First-principles data

r2SCAN predicts that monoclinic InTaO4 has a shortest distance from Ta to its first shell of neighbours of 1.891 Å and a longest distance from Ta to its first shell of neighbours of 2.128 Å. r²SCAN+D3(BJ) gives monoclinic TaWSe3S [No. 6] a shortest distance from Ta to its first shell of neighbours of 2.435 Å and a longest distance from Ta to its first shell of neighbours of 2.573 Å.